DFT results

[rev-vdW-DF2//r2SCAN+rVV10] α-cristobalite SiO2(101) with 4.9 Q3 silanols (single Si-OH) per nm², reaction O-GaEt2* + OH → O-GaEt(OH)* + Et (ligand's substitution by a radical; following O-H* + GaEt3 → O-GaEt2* + C2H6; the grafted Ga is bonded to one O and one OH of the surface), surface supercell of 1.63 nm² (remark: not checked against measurements; an electron probably moves on adsorption; the surface has already gained unpaired spins): adsorption energy prior to reaction, negative for binding = -2.33 eV